* Ta3Sn in No. 223, (111) surface plane: DFT-r2SCAN γ_surf 2.13 J/m²
* TiGeO4 in No. 65: r²SCAN+rVV10 formation energy per atom -2.63 eV atom⁻¹
* Mn5O8 in C2/m, temperature: 780: DFT-HSE06 (remark: without scattering by spins) highest principal lattice thermal conductivity at 780 K from the Peierls–Boltzmann equation with the HSE06 hybrid functional 5.97 W/m·K, isotropic average of κ_l at 780 K in the absence of isotopic disorder (HSE06 Boltzmann transport calculation) 5.02 W/m·K, 780 K lattice thermal conductivity (LTC) along a from the Peierls–Boltzmann equation using HSE06 3.92 W/m·K, lattice thermal conductivity along the b axis at 780 K from the Boltzmann transport equation with HSE06 5.63 W/m·K, lattice part of the thermal conductivity parallel to c at 780 K (Boltzmann transport theory, HSE06 hybrid DFT) 5.93 W/m·K
* CsGa3(SeO3)2F6 in No. 186: DFT-r2SCAN electronic part of the relative permittivity at the r²SCAN level 2.67